Computed values

ωB97M-V/SMD//B3LYP-D4 with 12 explicit outer waters and a learned potential's vibrations gives the aqueous conversion of [CeF3(H2O)4] (pentagonal bipyramidal, doublet) to [CeF3(H2O)4] (capped trigonal prismatic, doublet) (remark: not checked against measurements; unsure by about 10 kJ/mol) a standard Gibbs energy change at 25 °C of 12.0 kJ/mol.
r2SCAN-D4/SMD//B3LYP-D4 with no outer waters gives the aqueous conversion of [Fe(C8H4O4)(H2O)4]⁺ (octahedral, sextet, ligand bound by 2 carboxyl O) to [Fe(C8H5O4)(OH)(H2O)3]⁺ (octahedral, sextet, ligand bound by 2 carboxyl O, protonated at carboxyl O) (balanced by liquid water; ligand, in any protonation state: phthalate) (remark: not checked against measurements) a standard Gibbs energy change at 25 °C of 10.7 kJ/mol.
LC-ωPBE-D3(BJ)/SMD//B3LYP-D4 with no outer waters predicts that the aqueous conversion of [Hg(C3H4N2)2(H2O)2]²⁺ (distorted seesaw, singlet, ligand bound by 2 ring N, protonated at ring N ×2) to [Hg(C3H4N2)2]²⁺ (linear, singlet, ligand bound by 2 ring N, protonated at ring N ×2) (balanced by liquid water; ligand, in any protonation state: pyrazole) (remark: not checked against measurements) has a standard Gibbs energy change at 25 °C of 2.4 kJ/mol.
r2SCAN-D4/SMD//B3LYP-D4 with no outer waters gives the aqueous conversion of [Sc(SO4)2(H2O)4]⁻ (pentagonal bipyramidal, singlet, ligand bound by 3 sulfuryl O) to [Sc(SO4)2(H2O)4]⁻ (octahedral, singlet, ligand bound by 2 sulfuryl O) (ligand, in any protonation state: sulfate) (remark: not checked against measurements) a standard Gibbs energy change at 25 °C of 5.9 kJ/mol.